{"compound": "Zn3Hg2SeTe4", "space_group": "R3m", "method": "SevenNet-0 (machine-learned potential)", "E_form [eV atom⁻¹]": -0.4}
{"compound": "Co2ZrSi2", "space_group": "#139", "method": "PBEsol", "cell volume per atom [Å3/atom]": 13}
{"compound": "FeCo2Ga", "space_group": "Fm-3m", "system": "at 4.5 GPa", "method": "PBEsol", "magnetization M [μ_B/atom]": 1.2, "measured": "FeCo2Ga (Fm-3m) at ambient pressure: saturation moment per atom = 1.29 μB"}
{"compound": "La2MnZnAs2S2", "space_group": "P-4m2", "system": "-0.5% biaxial strain in the (100) plane", "method": "MACE-MPA-0 (machine-learned potential)", "cell volume per atom [Å3/atom]": 23}
{"compound": "Sb2SO6", "space_group": "#68", "method": "HSE06", "strong-absorption edge at α = 10 × 10⁴ cm⁻¹ [eV]": 4.100, "reflectivity R(λ = 589 nm) [%]": 14.41, "refractive index n (λ = 589 nm)": 2.224, "imaginary part of the refractive index at 589 nm": 0.000, "refractive index n (λ = 193 nm)": 2.442, "imaginary part of the refractive index at 193 nm": 1.176}
{"compound": "CaLaIrZn", "space_group": "Amm2", "method": "r²SCAN", "largest Ca–ligand distance in the first coordination shell [angstrom]": 3.235}
{"compound": "ordered Ga0.5Al0.5P", "space_group": "#156", "system": "ε_biax = +2% in the (0001) plane, all other strains zero", "method": "LDA", "m_e* [mₑ]": 0.14}
{"compound": "RuNi12Ga3", "space_group": "#123", "method": "PBEsol", "cell volume per atom [Å3/atom]": 11}
{"compound": "TaW2Ti4V2", "space_group": "#12", "method": "PBEsol", "E_form [eV atom⁻¹]": 0.0}
{"compound": "HfNbSe2Te2", "space_group": "#12", "system": "(100) plane strained biaxially by -1%", "method": "HSE06", "density of states within about 0.2 eV of the Fermi energy [states/eV per atom]": 0.337}
{"compound": "TlAuSe", "space_group": "#129", "method": "r2SCAN+rVV10", "cell volume per atom [Å3/atom]": 24}
{"compound": "Zn3STe2", "space_group": "#156", "method": "evGW0@PBEsol", "theoretical min. direct gap [eV]": 1.298}
{"compound": "Ba2Pt4GeSb3", "space_group": "#115", "method": "OFR2", "remark": "doubtful", "density of states within about 0.2 eV of the Fermi energy [states/eV per atom]": 0.561}
{"compound": "Nb4AlSn", "space_group": "#97", "method": "PBEsol", "density of states within about 0.2 eV of the Fermi energy [states/eV per atom]": 0.892, "G_Hill [GPa]": 64.13, "isotropic Young's modulus in the Voigt–Reuss–Hill (VRH) scheme [GPa]": 170.1, "c11 [GPa]": 240.1, "c12 [GPa]": 138.1, "c13 [GPa]": 115.5}
{"compound": "NaBa2O6Br", "space_group": "#225", "method": "PBEsol", "B_0 [GPa]": 90}
{"compound": "Co4NiCu3", "space_group": "R-3m", "system": "+0.5% biaxial strain in the (10-10) plane", "method": "EAM (force field)", "strain energy [meV per atom]": 0.461, "average in-plane normal stress (+ tensile, − compressive) [GPa]": 1.296}